Calculated properties

* monoclinic GeSi2As3 [C2/m, No. 12], missing Si atom (v_{Si}), site multiplicity 4, Wyckoff letter i, coordinates 0.26, 0, 0.71: r2SCAN+rVV10 with HSE06 band edges (remark: further charges may be stable) unpaired electrons (charge 0) 0.00, unpaired electrons (charge -1) 1, unpaired electrons (charge -2) 0.00
* La2Zr2O7 [Fd-3m], Ce on La's site: r2SCAN with HSE06 band edges unpaired electrons (charge +1) 0.00, unpaired electrons (charge 0) 1, unpaired electrons (charge -2) 1, unpaired electrons (charge -3) 2
* Ba3MgNb2O9 [P-3m1], Co on Mg's site: r2SCAN with HSE06 band edges (remark: further charges may be stable) unpaired electrons (charge +3) 2, unpaired electrons (charge +2) 3, unpaired electrons (charge +1) 4, unpaired electrons (charge 0) 3, unpaired electrons (charge -1) 2
* V2O3(SeO3)2 [P21/c], interstitial V: r2SCAN+rVV10 with HSE06 band edges (remark: further charges may be stable) unpaired electrons (charge +5) 0.00, unpaired electrons (charge +4) 1, unpaired electrons (charge +3) 2, unpaired electrons (charge +2) 3
* zinc-blende GeSi [F-43m], S on Ge's site: r2SCAN with HSE06 band edges (remark: further charges may be stable) unpaired electrons (charge +2) 0.00, unpaired electrons (charge +1) 1, unpaired electrons (charge 0) 0.00
* orthorhombic La2TiO5, La on the Ti site (La_{Ti}): r2SCAN with HSE06 band edges unpaired electrons (charge +2) 1, unpaired electrons (charge +1) 0.00, unpaired electrons (charge 0) 1, unpaired electrons (charge -1) 0.00
* rhombohedral CdIn4As4S [R3m, No. 160], missing In atom (v_{In}), site 3a: 0 0 0.4: r2SCAN+rVV10 with HSE06 band edges (remark: further charges may be stable) unpaired electrons (charge -2) 1
* cubic MgZn7Se8 [F-43m, No. 216], N at the Se position (N_{Se}), on the 16e position, fractional coordinates 0.13, 0.13, 0.13: r2SCAN with HSE06 band edges (remark: further charges may be stable) unpaired electrons (charge 0) 1, unpaired electrons (charge -1) 0.00
* orthorhombic WMoS4 [Amm2, No. 38], S on the W site (S_{W}): r2SCAN+rVV10 with HSE06 band edges unpaired electrons (charge 0) 0.00, unpaired electrons (charge -1) 1, unpaired electrons (charge -2) 0.00
* monoclinic BiSb3O9 [P2_1/m, No. 11], Pb at the Bi position (Pb_{Bi}): r2SCAN with HSE06 band edges unpaired electrons (charge +1) 0.00, unpaired electrons (charge 0) 1, unpaired electrons (charge -1) 0.00
* triclinic ZnIn2Se2S2 [P1, No. 1], Sn at the In position (Sn_{In}), site 1a: 0.5 0.49 0.0: r2SCAN+rVV10 with HSE06 band edges (remark: further charges may be stable) unpaired electrons (charge +1) 0.00, unpaired electrons (charge 0) 1
* tetragonal MgHgSi2P4 [I-4, No. 82], As at the Si position (As_{Si}), 2d site at (0, 0.5, 0.75): r2SCAN with HSE06 band edges unpaired electrons (charge +1) 0.00, unpaired electrons (charge 0) 1, unpaired electrons (charge -1) 0.00
* triclinic Ga27As26N [P1, No. 1], N on the Ga site (N_{Ga}), site 1a: 0.26 0.52 0.93: r2SCAN with HSE06 band edges (remark: further charges may be stable) unpaired electrons (charge +1) 1, unpaired electrons (charge 0) 0.00, unpaired electrons (charge -1) 1, unpaired electrons (charge -2) 0.00
* orthorhombic Cu3NbSe2S2 [Cmm2, No. 35], Cu on the Nb site (Cu_{Nb}): r2SCAN with HSE06 band edges unpaired electrons (charge +1) 1, unpaired electrons (charge 0) 2, unpaired electrons (charge -1) 3, unpaired electrons (charge -2) 2
* trigonal lanthanum oxyselenide (La2O2Se) [P-3m1, No. 164], vanadium at the La position: r2SCAN with HSE06 band edges unpaired electrons (charge +2) 0.00, unpaired electrons (charge +1) 1, unpaired electrons (charge 0) 2, unpaired electrons (charge -1) 3, unpaired electrons (charge -2) 4
* rhombohedral KNdS2 [R-3m, No. 166], P at the S position (P_{S}): r2SCAN+rVV10 with HSE06 band edges (remark: further charges may be stable) unpaired electrons (charge +3) 0.00, unpaired electrons (charge 0) 1, unpaired electrons (charge -1) 0.00